Calculated properties

Ag12Sn2BiSb (space group I4/mmm) by LDA (VWN) (remark: doubtful: it includes the strain energy of another functional's geometry) -> mixing energy relative to Ag6SnSb and Ag6SnBi in the P4/mmm structure 1.015 meV/atom